PBEsol gives strontium thallium tantalum oxide (Sr₂TlTaO₆) (space group C2/m) an electron effective mass of 0.36 m0.
LDA (VWN) gives cubic perovskite cesium magnesium trichloride an electron effective mass of 0.35 m0.
r²SCAN+D3(BJ)-ATM predicts that silver indium gallium sulfide (Ag₃InGa₂S₆) (space group C2/m) has an electron effective mass of 0.19 m0.
rMS-RPBEl gives lead magnesium sulfide (Pb₃Mg₂S₅) (space group R3̄m) an electron effective mass of 0.33 m0.
r²SCAN predicts that CuInSiTe3Se (space group P1) has an electron effective mass of 0.30 m0.
r²SCAN predicts that Cs4Na4Po3Te (space group I4mm) has an electron effective mass of 0.22 m0.
PBEsol predicts that In2SSe2 (space group Imm2) has an electron effective mass of 0.11 m0.
LDA (VWN) predicts that ScPdP (space group F-43m) has an electron effective mass of 0.63 m0.
rMGGAC predicts that InSiCN (space group P3m1) has an electron effective mass of 0.25 m0.
PBEsol gives scandium sodium fluoride (ScNaF₄) (space group P4/mmm) an electron effective mass of 2.98 m0.
BLYP gives Na2GeMoN4 (space group I-4) an electron effective mass of 0.69 m0.
LDA predicts that ScC₃O₆H₃ (space group R3m) has an electron effective mass of 1.19 m0.
v2-sregTM gives BeHgGeTe₄ (space group I4̄) an electron effective mass of 0.26 m0.
r²SCAN predicts that Y₂Au₂SO₃ (space group Pm) has an electron effective mass of 0.73 m0.
TASK gives SrBePH (space group P3m1) an electron effective mass of 0.53 m0.
rMS-RPBEl gives Ag2GeSiSe4 (space group Fmm2) an electron effective mass of 0.33 m0.